Computed values

With r²SCAN+U, we obtain for BiMnO(PO₄) in P1̄, No. 2 (evaluated at temperature T = 300 K) a cubic forces at classical thermal displacements percent of harmonic of 14, a four phonon percent of heat carrying phonons scattering of 9 and a tunnelling percent of conductivity of 10.
Calculations on MnO(SO₄) in Pnma, No. 62 with r²SCAN+U yield a highest phonon frequency of 1225 cm-1, a highest longitudinal phonon frequency at gamma of 1216 cm-1, a mean phonon frequency of 508 cm-1, a Debye temperature of the mean phonon frequency of 974 K, a widest phonon gap of 145 cm-1 and a zero point energy of 94.4 meV/atom.
Calculations on Heusler ScCu₂In with DFT-r2SCAN yield a highest phonon energy of 30 meV.
With r²SCAN+rVV10 and r²SCAN, we obtain for CaHPO₄·2H₂O in Cc, No. 9 a largest shear thickness coupling k2 of 3.6 %, a largest clamped film e31f of 0.25 C/m² and a largest harvesting figure of 1.1 GPa.
Calculations on HgBeTe2 in Pna21 (at 300 K) with r²SCAN+rVV10 yield a cubic forces at classical thermal displacements percent of harmonic of 22, a four phonon percent of heat carrying phonons scattering of 20 and a tunnelling percent of conductivity of 6.
With DFT-r2SCAN, we obtain for AgAsTeO₆ in P3̄1c, No. 163 a mean longitudinal polar phonon of 52 meV.
Calculations on holes in Mg₄Se₃S in Pmn2₁, No. 31 with r²SCAN + spin-orbit coupling yield a Seebeck coefficient at 900 K (doping 1e+18 per cm³) of 748 μV/K, a Seebeck coefficient at 900 K (doping 1e+19 per cm³) of 550 μV/K, a Seebeck coefficient at 900 K (doping 1e+20 per cm³) of 353 μV/K and a Seebeck coefficient at 900 K (doping 1e+21 per cm³) of 170 μV/K.
With DFT-r2SCAN, we obtain for KZn(BH₄)₃ in R3, No. 146 a mean on site force constant (K) of 19 N/m, a mean on site force constant (Zn) of 141 N/m, a mean on site force constant (B) of 491 N/m and a mean on site force constant (H) of 139 N/m.
Calculations on rhombohedral zinc germanate (evaluated at temperature T = 300 K) with DFT-r2SCAN yield a cubic forces at classical thermal displacements percent of harmonic of 17, a four phonon percent of heat carrying phonons scattering of 12 and a tunnelling percent of conductivity of 12.
Calculations on AgCu₂MnS₄ in I4̄2m, No. 121 (evaluated at temperature T = 300 K) with DFT-r2SCAN (remark: metallic, and in good metals electrons carry most of the heat; the lattice part leaves out scattering by electrons, so may be too high) yield a lattice thermal conductivity of 1.5 W/(m K), an isotopically pure lattice thermal conductivity of 1.5 W/(m K), a lattice thermal conductivity in 100 nm grains of 1.1 W/(m K), a lattice thermal diffusivity of 0.75 mm²/s, an isochoric heat capacity of 2.01 MJ/(m³ K) and a heat capacity weighted anharmonic linewidth percent of frequency of 3.7.
Calculations on electrons in LaInWO6 in P-31c with HSE06 + spin-orbit coupling yield a Seebeck coefficient at 300 K (doping 1e+18 per cm³) of -487 μV/K, a Seebeck coefficient at 300 K (doping 1e+19 per cm³) of -292 μV/K, a Seebeck coefficient at 300 K (doping 1e+20 per cm³) of -120 μV/K and a Seebeck coefficient at 300 K (doping 1e+21 per cm³) of -50 μV/K.
With r²SCAN+rVV10, we obtain for KPaAs2 in R-3m a rms displacement at 298 K (K, c) of 0.117 Å, a rms displacement at 298 K (K, perpendicular to c) of 0.136 Å, a rms displacement at 298 K (Pa, c) of 0.100 Å, a rms displacement at 298 K (Pa, perpendicular to c) of 0.073 Å, a rms displacement at 298 K (As, c) of 0.101 Å and a rms displacement at 298 K (As, perpendicular to c) of 0.091 Å.